Calculated properties

According to r²SCAN+rVV10, CsBrF2 (space group C2/m) has a magnetization M of 0.00 μ_B/atom.

According to r²SCAN+rVV10, antifluorite SnK2Cl6 has a calculated minimum direct band gap of 2.86 eV.

At the r²SCAN level, Al2YLa2 (space group P4/mbm) shows a mass density of 4.59 g/cm3, an energy relative to the most stable decomposition products of 61 meV per atom, an atomisation energy per atom of 4.16 eV per atom and a D(EF) of 1.05 per eV per atom.

According to a fit to the RPA's screening (on r²SCAN's bands), In4SrBaP4 (space group P-3m1) has a screening wavenumber of 1.19 Å⁻¹.

At the r²SCAN level, MoScB4 (space group Cmmm) shows an atomic volume of 9.9 Å^3/atom.

According to r²SCAN, AlAuPd (space group P4/mmm) has a magnetization M of 0.00 μ_B/atom.

At the r²SCAN level, Be4Na2O5 (space group Cm) shows an E_f of -2.50 eV per atom.

According to PBEsol, CsNaAc2O4 (space group P3m1) has an optical permittivity ε_opt of 3.98, a lowest zone-center optical phonon frequency of 23 cm⁻¹, a highest phonon frequency at Γ with the non-analytical term correction of 445 cm⁻¹, a lattice contribution to the static permittivity of 16.8 and a mean infrared-active phonon frequency of 110 cm⁻¹.